Computed values

compound; case; theory; maximum restoring force on the O atom [eV/Å]; vertical rise Δz of O at maximum force [Å]; emission angle with respect to the normal at the moment the oxygen escapes the surface [degrees]; surface-parallel component of the O kinetic energy at escape [eV]; kinetic energy of the substrate when O clears the surface [eV]; max atomic displacement (slab atoms, at the time of O escape) [Å]
fluorinated bixbyite In2O3(111), with 10.1 F per nm²; recoil ejection of O from the surface, single trajectory, O bonded to 3 In atoms of the slab and 1.27 Å lower than the highest atom, given 7.199 eV of kinetic energy along the outward normal, 1.78 nm² supercell, T = 0 K; r2SCAN molecular dynamics; 4.92; 1.15; 35; 0.15; 0.22; 0.21